First-principles data

DFT (r2SCAN) run on cubic ScAgCuIn [F-43m] finished: unit-cell edge length a = 6.566 Å, theoretical density = 7.771 g/cm^3, nearest-neighbor distance averaged over all atoms = 2.843 Å
DFT (PBEsol) run on cubic FrCdCl3 [Pm-3m] finished: static ε_r = 11.4
DFT (PBEsol) run on tetragonal ordered Si2.5Ge0.5C2 [I-4m2] finished: atomic volume = 11.9 Å³/atom
PET-OMat-S (machine-learned potential) run on hexagonal Pt2B [P63/mmc] (remark: without LO-TO splitting) finished: ω_max(Γ) = 477 cm-1